{"compound": "amorphous lanthanum niobium zirconium oxide (Nb/(La+Nb+Zr) = 0.42, Zr/(La+Nb+Zr) = 0.08)", "method": "r2SCAN", "remark": "a learned potential made the glass", "static dielectric constant": 24.3}
{"compound": "amorphous Si76B24 oxynitride with 30% N", "method": "r2SCAN", "remark": "a learned potential made the glass", "static dielectric constant": 4.79}
{"compound": "amorphous germanium gallium tin tungsten oxide (Ga/(Ge+Ga+Sn+W) = 0.25, Sn/(Ge+Ga+Sn+W) = 0.25, W/(Ge+Ga+Sn+W) = 0.2)", "method": "r2SCAN", "remark": "a learned potential made the glass", "static dielectric constant": 9.70}
{"compound": "amorphous lanthanum tantalum hafnium oxide (Ta/(La+Ta+Hf) = 0.45, Hf/(La+Ta+Hf) = 0.09)", "method": "r2SCAN", "remark": "a learned potential made the glass", "static dielectric constant": 20.7}
{"compound": "amorphous zinc gallium hafnium oxide (Ga/(Zn+Ga+Hf) = 0.34, Hf/(Zn+Ga+Hf) = 0.11)", "method": "r2SCAN", "remark": "a learned potential made the glass", "static dielectric constant": 14.1}
{"compound": "amorphous germanium lead hafnium oxide (Pb/(Ge+Pb+Hf) = 0.37, Hf/(Ge+Pb+Hf) = 0.13)", "method": "r2SCAN", "remark": "a learned potential made the glass", "static dielectric constant": 13.8}
{"compound": "amorphous C90B5Si5 at 3.424 g/cm³", "method": "r2SCAN", "remark": "a learned potential made the glass", "static dielectric constant": 10.8}
{"compound": "a-Se-Ge-S (26 at.% Ge and 22 at.% S, balance Se)", "method": "r2SCAN", "remark": "a learned potential made the glass", "static dielectric constant": 6.99}
{"compound": "amorphous P5Se70Te25", "method": "r2SCAN", "remark": "a learned potential made the glass", "static dielectric constant": 15.9}
{"compound": "a-SiZrON (37.9 at.% Si, 2 at.% Zr, 21.1 at.% O and 39.1 at.% N)", "method": "r2SCAN", "remark": "a learned potential made the glass", "static dielectric constant": 7.82}
{"compound": "a-Se-Sb-Te-Ge (32 at.% Sb, 12 at.% Te and 6 at.% Ge, balance Se)", "method": "r2SCAN", "remark": "a learned potential made the glass", "static dielectric constant": 27.5}
{"compound": "a-SiBON (23.7 at.% Si, 13.3 at.% B, 54.2 at.% O and 8.8 at.% N)", "method": "r2SCAN", "remark": "a learned potential made the glass", "static dielectric constant": 3.95}